compound  space group  system  functional  remark  result  measured
tetragonal CrNi  P4/mmm  -  r2SCAN  -  bulk modulus B0 159 GPa  -
monoclinic Sr2La3Nb3O14  C2  -  r2SCAN  -  ΔEf -3.37 eV atom⁻¹  -
hexagonal SrLaY3Ge3O13 (10-12)  P6_3  -  r2SCAN  -  γ_surf 0.98 J/m2  -
cubic Zr3Al  Pm-3n  -  PBEsol  -  modulus of rigidity (G) 50 GPa; Young modulus 129 GPa  Zr3Al (L1_2, Pm-3m): Young's modulus = 135 GPa
orthorhombic Ag3SF2  Immm  -  r2SCAN  -  cell volume per atom 15.9 A^3/atom  -
tetragonal OsZnGaGe  P4_2nm  -  r2SCAN  -  ΔEf -0.12 eV atom⁻¹  -
orthorhombic SmMoO3  Cmcm  -  Boltzmann equation in r2SCAN+U  without scattering by spins  ratio of κph along the most conductive direction to that along the least conductive (300 K, Boltzmann equation, r²SCAN+U) 1.39; r2SCAN+U BTE phonon thermal conductivity κph in the direction of poorest heat conduction at 300 K 10.57 W/mK; average κ_lat (r2SCAN+U, 300 K) 12.4 W/mK  -
rhombohedral K3NaCa(CN2)3  R-3m  -  HSE06  -  calculated band gap 4.75 eV  -
hexagonal HgWS2  P-6m2  compare: mixture  RPBE  -  GGA-RPBE energy gap 0.07 eV  -
rhombohedral SrHf2O2N2  R-3m  -  rev-vdW-DF2  -  cell volume per atom 15.2 A^3/atom  -
orthorhombic CmTiO3  Pnma  -  r2SCAN  -  cell volume per atom 12.0 A^3/atom  -
Sn3AsTe2  P-3m1  (01-11) surface  PBEsol  -  vacuum work function 4.55 eV  -
monoclinic Cs3InSb2  C2/m  -  HSE06  -  calculated band gap 1.36 eV  -
rhombohedral Cs2NaPd3IrTe6  R-3m  temperature: 300, bands: hse06, carriers: holes, doping: 19  perturbation theory (r2SCAN)  -  ε∞ (AMSET input) 10.6  -
orthorhombic V3B8 (111)  Fmmm  -  r2SCAN  -  γ_surf 2.71 J/m2  -
trigonal CdInGeAsSeCl2  P-3m1  -  r2SCAN  -  ΔEf -0.78 eV atom⁻¹  -